In at the Σ3 (111)[1-10] symmetric tilt grain boundary in fcc Cu (one solute atom per 0.66 nm²) was studied in r²SCAN (remark: only its sign was checked against measurements), where its change in Griffith work of interfacial separation per solute atom (Rice-Wang, negative if embrittling), solute at the energetically preferred site on either fracture surface equals -1.25 eV and its change in work of separation per unit area (solute at its most stable site on either fracture surface) equals -0.30 J/m^2.